Calculated properties

With RPBE, we obtain for the (10-12) surface of Fe2Co3Ga (space group P-3m1) an O adsorption energy (RPBE) of -0.444 eV.